First-principles data

At the RPBE//r2SCAN+rVV10 level, the reaction SiCl4(g) → SiCl3* + Cl* (dissociative adsorption) at the two atoms of the upper terrace's last dimer (bare Si and bare Si) on otherwise H-covered Si(001)-2×1 with rebonded SB steps (4.73 nm² cell) (remark: r2SCAN+rVV10 missed its lab check on barriers; a barrierless path may exist) shows an Ea (relative to the adsorbed state) of 0.40 eV, a transition state energy with respect to the isolated reactants of 0.64 eV, a reverse barrier height Eb,rev of 2.29 eV and an overall activation energy, largest rise from any state to a later one of 0.64 eV.

According to rev-vdW-DF2//r2SCAN+rVV10, the reaction Cl* + H* → HCl(g) (recombinative desorption) at neighbouring atoms of two dimers in one row (Ge-Cl and Ge-H) on otherwise clean Si(001)-2×1, with its top two layers of Ge (2.36 nm² cell) (remark: r2SCAN+rVV10 missed its lab check on barriers; a state with two lone dangling bonds may have a lower, spin-polarized form) has an activation energy barrier (Ea) of 1.05 eV and an overall barrier height, largest energy difference between any state and a later, higher one, counting desorption of 1.41 eV.

At the HSE06-D3(BJ)//r2SCAN+rVV10 level, the reaction HfCl4 → HfCl3* + Cl* on OH-terminated amorphous TiO2 (4.1 OH nm⁻²) (1.46 nm² cell) (remark: r2SCAN+rVV10 missed its lab check on barriers; one patch of a glass that a learned potential made) shows an activation energy Ea referenced to the adsorbed state of 0.79 eV and a TS energy relative to separated reactants of -1.56 eV.

According to optB88-vdW//r2SCAN+rVV10, the reaction WCl5 → WCl4* + Cl* on Cu (111), bare (0.88 nm² cell) (remark: r2SCAN+rVV10 missed its lab check on barriers) has an activation energy Ea referenced to the adsorbed state of 0.24 eV and a TS energy relative to separated reactants of -1.69 eV.

According to HSE06-D3(BJ)//r2SCAN+rVV10 with a ωB97M-V cluster correction, the etch step (*O)3Si(SH) + HF(g) → (*O)2SiF(SH) + *OH (HF breaking the Si-O back bond) on α-cristobalite SiO2(101) with 4.9 single silanols per nm² (1.63 nm² cell) (remark: r2SCAN+rVV10 missed its lab check on barriers) has a forward barrier from the adsorbed state of 1.41 eV, a barrier height relative to the separated reactants of 0.88 eV, a back-reaction barrier of 0.25 eV and an overall activation energy (maximum energy increase from any state to any subsequent state) of 1.41 eV.

According to RPBE//r2SCAN+rVV10, the reaction BH3(g) → BH2* + H* (dissociative adsorption; BH2 goes to the Ge atom and H to the Ga atom) at the two atoms of one dimer (bare Ge and bare Ga) on clean Ge(001) 2×1 (2.56 nm² cell) (remark: r2SCAN+rVV10 missed its lab check on barriers) has an Ea (relative to the adsorbed state) of 0.70 eV, a transition state energy with respect to the isolated reactants of -0.30 eV and a reverse barrier height Eb,rev of 0.15 eV.

According to optB88-vdW//r2SCAN+rVV10, the reaction CH3S* → CH3* + S* at a full inhibitor layer of methanethiol (bound by MeSH → CH3S* + ½ H2; 7.8 per nm²) on Mo (110), bare (1.54 nm² cell) (remark: r2SCAN+rVV10 missed its lab check on layers' densities and losses) has a kinetic barrier of 0.67 eV.

At the rev-vdW-DF2//r2SCAN+rVV10 level, the reaction butanal → C4H7O* + H* (as an enolate) on OH-terminated amorphous HfO2 (6.7 OH nm⁻²) (1.19 nm² cell) (remark: r2SCAN+rVV10 missed its lab check on barriers; one patch of a glass that a learned potential made) shows an activation energy Ea referenced to the adsorbed state of 0.85 eV and a TS energy relative to separated reactants of -0.16 eV.

According to r2SCAN+rVV10, the reaction 2 P (top layer) → P2(g) + a dimer vacancy (desorption of a group V dimer) at the two atoms of one dimer (bare P and bare P) on clean Si(001)-2×1, strained by +3.0% in its plane, with its top layer of P (2.51 nm² cell) (remark: not checked against measurements; for the first to leave a perfect terrace; no saddle was found) has an activation energy barrier (Ea) of 5.12 eV.

According to r2SCAN+rVV10, the reaction N-H* + Ru(PhEt)(Et-chd) → N-Ru(PhEt)(Et-chd·H)* (Ru(PhEt)(Et-chd) = (1-ethyl-1,4-cyclohexadiene)(ethylbenzene)ruthenium) on AlN(0001) with 0.75 ML NH2 + 0.25 ML NH3 on the surface Al atoms (1.00 nm² cell) (remark: this method missed its lab check on barriers; a lower path may exist; crowded by its periodic images; the polar slab has an unscreened field) has an activation energy Ea referenced to the adsorbed state of 2.74 eV.

According to r2SCAN+rVV10, the etch step (*N)2(*NH)Si(OCH3) + HF(g) + H2O(g) → (*N)2SiF(OCH3)···*NH2 + H2O(g) (HF adding across the Si-N back bond (to *NH), with H2O as the proton's relay) on NH2/NH-terminated β-Si3N4(0001) (6.0 NH2/nm², 6.0 NH/nm²) (1.50 nm² cell) (remark: this method missed its lab check on barriers) has a forward barrier from the adsorbed state of 1.12 eV, a barrier height relative to the separated reactants of -0.22 eV, a ΔE‡_rev (from an intermediate) of 0.39 eV and an overall activation barrier including desorption (largest uphill energy difference from any state to a later one) of 1.54 eV.

At the RPBE//r2SCAN+rVV10 level, the reaction O-H* + O-AlCl2* → (O)2AlCl* + HCl (later ligand exchange; following O-H* + AlCl3 → O-AlCl2* + HCl; the grafted Al is bonded to one O and two OH of the surface) on hydroxylated α-Al2O3(0001) with 15.3 bridging OH/nm² (1.37 nm² cell) (remark: r2SCAN+rVV10 missed its lab check on barriers; the saddle covers only part of the step) shows an activation energy barrier (Ea) of 0.55 eV, a reverse reaction barrier relative to the adsorbed product state of 0.20 eV and an overall barrier height, largest energy difference between any state and a later, higher one, counting desorption of 0.55 eV.